Calculated properties

Sr$_{7}$Y$_{6}$SF$_{30}$ (space group R$\bar{3}$) by r2SCAN meta-GGA => specific heat c$_{v}$ at 298 K 0.552 kJ/(kg K)
EuGa$_{2}$As$_{2}$O$_{7}$ (space group R32) by r2SCAN meta-GGA => specific heat c$_{v}$ at 298 K 0.416 kJ/(kg K)
SrAl2GeO6 (space group C2/c) by r2SCAN meta-GGA => specific heat c$_{v}$ at 298 K 0.562 kJ/(kg K)
lithium manganese phosphate (space group Cmcm) by r²SCAN+U => specific heat c$_{v}$ at 298 K 0.761 kJ/(kg K)
BeTe (space group R-3m) by r²SCAN+rVV10 => specific heat c$_{v}$ at 298 K 0.311 kJ/(kg K)
Mn$_{2}$V$_{3}$O$_{8}$ (space group C2/m) by r²SCAN+U => specific heat c$_{v}$ at 298 K 0.628 kJ/(kg K)
La$_{4}$N$_{2}$Se$_{2}$S (space group C2/m) by r2SCAN meta-GGA => specific heat c$_{v}$ at 298 K 0.263 kJ/(kg K)
In$_{2}$SnO$_{5}$ (space group Cmcm) by r2SCAN meta-GGA => specific heat c$_{v}$ at 298 K 0.362 kJ/(kg K)
CuZnSnO$_{4}$ (space group Imma) by r2SCAN meta-GGA => specific heat c$_{v}$ at 298 K 0.437 kJ/(kg K)
beryllium diphosphide (space group P4$_{1}$2$_{1}$2) by r2SCAN meta-GGA => specific heat c$_{v}$ at 298 K 0.774 kJ/(kg K)
MgBaB2O5 (space group P21/c) by r2SCAN meta-GGA => specific heat c$_{v}$ at 298 K 0.542 kJ/(kg K)
Mg$_{3}$SeO$_{6}$ (space group R$\bar{3}$) by r2SCAN meta-GGA => specific heat c$_{v}$ at 298 K 0.708 kJ/(kg K)